DFT results

We ran PBEsol on Cr on Ta's site at the 1/2⟨111⟩ screw dislocation in Ta (Im-3m) (Burgers vector 1/2⟨111⟩, line along ⟨111⟩, one defect per 8.5 Å of line) and found that its Cr nearest-neighbour distance at the dislocation core is 2.65 Å, its Löwdin Q(Cr), core site is 0.34 e, its distance of the lowest-energy site from the dislocation core centre is 3.0 Å and its excess Voronoi cell volume at its preferred segregation site in the solute-free core is 0.6 %.
When substitutional Cr on the Ga site at the Ga core of a Lomer dislocation in gallium arsenide (F-43m, no. 216) (Burgers vector 1/2⟨110⟩, line along ⟨110⟩, glide plane (001), core structure: 5/7 ring, one defect per 16.0 Å of line) is calculated with r2SCAN (remark: the crystal between the cell's cores is strongly sheared), the distance between chromium and its closest atom in the bulk, charge -1 is 2.46 Å, the net charge on the chromium atom from Löwdin population analysis, for the bulk defect with total charge -1 is 0.86 e and the Hirshfeld magnetic moment of Cr in the bulk in charge state -1 is 3.57 μ_B.